Simulation summary

With transition-state theory on rev-vdW-DF2//r2SCAN+rVV10, we obtain for the reaction O-H* + Mo(NtBu)2(NMe2)2 → O-Mo(NtBu)2(NMe2)* + HNMe2 (Mo(NtBu)2(NMe2)2 = bis(tert-butylimido)bis(dimethylamido)molybdenum) at a full inhibitor layer of butylphosphonic acid (bound by BuPO3H2 + OH* → PC4H10O3* + H2O; 3.4 per nm²) on amorphous SiO2 with 4.1 OH per nm² (1.45 nm² cell, gas at 10 Pa) (remark: not checked against measurements; from a constrained structure, not a true saddle; one patch of a glass that a learned potential made; the slab has a lower form; with estimated vibrations) a log10 of the surface reaction rate constant relative to the adsorbed state, k in s⁻¹, T = 250 °C of -42.9.